At the MACE-MPA-0 (machine-learned potential) level, trigonal Al₂C₃Ta (space group P3̄m1) (-1% biaxial strain parallel to (101̄0)) shows an energy relative to the unstrained cell of 2.498 meV/atom and a mean in-plane stress, positive in tension of -3.910 GPa.